DFT results

Q: What does r2SCAN with the RPA's correction give for a neutral O vacancy in Na2AlRhO4 (C2/m)?
A: The energy of a vacancy of O with the RPA's correction is 4.15 eV.

Q: What does r2SCAN+U with the RPA's correction give for a neutral oxygen vacancy in NiGeO₃ (R3̄, no. 148)?
A: The energy of a vacancy of O with the RPA's correction is 5.02 eV.

Task: estimate the r2SCAN with the RPA's correction result for a neutral O vacancy in CoAl2O4 (Fd-3m).
Answer: energy of a vacancy of O with the RPA's correction 6.59 eV

Task: estimate the r2SCAN with the RPA's correction result for a neutral O vacancy in Ti3CO2 (Fddd).
Answer: energy of a vacancy of O with the RPA's correction 4.86 eV

Q: What does r2SCAN+rVV10 with the RPA's correction give for a neutral oxygen vacancy in beta-InGaO₃?
A: The energy of a vacancy of O with the RPA's correction is 4.48 eV.

Q: What does r2SCAN with the RPA's correction give for a neutral oxygen vacancy in ZnGaAlO₄ (Imma, no. 74)?
A: The energy of a vacancy of O with the RPA's correction is 5.67 eV.

Task: estimate the r2SCAN with the RPA's correction result for a neutral oxygen vacancy in spinel zinc gallate.
Answer: energy of a vacancy of O with the RPA's correction 5.50 eV

Task: estimate the r2SCAN with the RPA's correction result for a neutral oxygen vacancy in zincblende cobalt(II) oxide.
Answer: energy of a vacancy of O with the RPA's correction 3.81 eV

Q: What does r2SCAN with the RPA's correction give for a neutral O vacancy in Sr2MgTeO6 (C2/m)?
A: The energy of a vacancy of O with the RPA's correction is 3.86 eV.

Task: estimate the r2SCAN with the RPA's correction result for a neutral oxygen vacancy in VSiO₃ (C2/c, no. 15).
Answer: energy of a vacancy of O with the RPA's correction 5.62 eV

Task: estimate the r2SCAN with the RPA's correction result for a neutral oxygen vacancy in Na₂TiGeO₅ (P4/nmm, no. 129).
Answer: energy of a vacancy of O with the RPA's correction 4.41 eV

Q: What does r2SCAN+rVV10 with the RPA's correction give for a neutral oxygen vacancy in Pb₂TeO₅ (C2/c, no. 15)?
A: The energy of a vacancy of O with the RPA's correction is 2.02 eV.